Computed values

| formula | symmetry | case | theory | remark | result | measured |
|---|---|---|---|---|---|---|
| Nb | Im-3m | (111) surface, 9.4 Å film | ADP (force field) | - | surface energy σ 2.08 J/m2 | Nb (Im-3m): mean surface energy 2.1 J/m² (high temperature, near melting point) |
| AlGaInAs3 | P3m1 | (11-20) facet, 4.1 Å film | PBE | doubtful: it includes the strain energy of another functional's geometry | surface energy σ 0.47 J/m2 | - |
| MoVNbWO10 | Pmm2 | - | PBEsol | - | net spin moment 0.04 μB/atom | - |
| fluorite-type CuAl2 | Fm-3m | (110) facet, 8.1 Å film | PET-OMAD-S (machine-learned potential) | - | surface energy σ 1.42 J/m2 | - |
| AuTeI | P21/c | - | r2SCAN | - | shortest interatomic distance d_min 2.651 Å | - |
| WTiSi4 | F222 | Hf replacing Ti, 1 in 6 | PBEsol | - | substitution energy 0.54 eV | - |
| 4H-gallium selenide | - | sheet, 3 layers | PBE+D3(BJ) | - | mean distance to the closest neighbouring atom 2.468 Å; thickness between the outermost atoms 20.77 Å; avg. interlayer spacing 7.969 Å | - |
| BiScLi2S4 | C2/m | - | MACE-MPA-0 (machine-learned potential) | - | mean atomic volume 20.0 Å³/atom | - |
| tellurium-I | - | As substitutional, under +1.2% of biaxial strain in the (0001) plane, 1 in 27 | PBE | - | calculated E_gap (HOMO-LUMO) 0.000 eV | - |
| In2BAs3 | P3m1 | neutral As vacancy (next to 1 B), under +3% of biaxial strain in the (0001) plane (on the ordered crystal's own axes), 24-atom cell, from the pure elements | PBE+D3(BJ) | doubtful: it includes the strain energy of another functional's geometry | formation energy E_f 2.05 eV | - |
| ZrSeTe | P3m1 | sheet, 1 layer | r²SCAN+rVV10 | - | formation energy -1.23 eV/atom | - |
| CsCl-type cesium hydride | Pm-3m | (110) facet, 16.3 Å film | PBE+D3(BJ) | doubtful: it includes the strain energy of another functional's geometry | surface energy σ 0.25 J/m2 | - |
| rock-salt ZrN | Fm-3m | - | PBE | - | formation energy -1.76 eV/atom | formation enthalpy -87 kcal/mol, or -1.89 eV/atom (298 K) |
| MgSiO3 (magnesium metasilicate) | R32 | neutral Mg vacancy, 40-atom cell | r2SCAN | - | total spin magnetic moment of the cell 2 μ_B; maximum spin magnetic moment on a single atom 0.344 μ_B | - |
| TiHfPb2O6 | I4mm | - | AM05 | - | calculated maximum bandgap in the neighbourhood of the Fermi energy 2.216 eV; calculated E_gap (HOMO-LUMO) 2.216 eV | - |
| Zn2Ge2AsP3 | C2 | - | PBE | - | mean atomic volume 21.2 Å³/atom | - |
| Co4FeMn3P4 | Pm | - | SevenNet-l3i5 (machine-learned potential) | - | formation energy -0.64 eV/atom | - |
| Pb2SeTe | R-3m | (11-20) facet, 6.6 Å film | PBEsol | - | surface energy σ 0.54 J/m2 | - |
| m-hafnium oxide | - | (001) facet, 5.3 Å film | MACE-MPA-0 (machine-learned potential) | - | surface energy σ 0.98 J/m2 | - |
| K2Sb2HfS6 | P-3 | (10-10) facet, 11.7 Å film | PBEsol | - | calculated smallest direct gap 1.452 eV | - |
| SnMgO2 | P21/m | (010) facet, 3.5 Å film | AM05 | - | calculated smallest direct gap 1.725 eV | - |
| SnSi4C5 | P3m1 | neutral Si vacancy (site 2 of 4), 30-atom cell, from the pure elements | MACE-MPA-0+D3(BJ) (machine-learned potential) | - | formation energy E_f 5.75 eV | - |
| LuNi2B2C (lutetium nickel borocarbide) | I4/mmm | (100) facet, 5.1 Å film | r2SCAN | - | DOS within ~0.2 eV of EF 0.491 states/eV per atom | - |
| AlKRb2F6 | Fm-3m | - | PBE0@PBE | - | calculated maximum bandgap in the neighbourhood of the Fermi energy 9.740 eV; calculated E_gap (HOMO-LUMO) 9.740 eV | - |